Simulation summary

compound; symmetry; system; method; surface formation energy [J/m2]
(001)-oriented VMnSbO₆ surface; Pbcn; O termination above O and O; r²SCAN+U; 1.5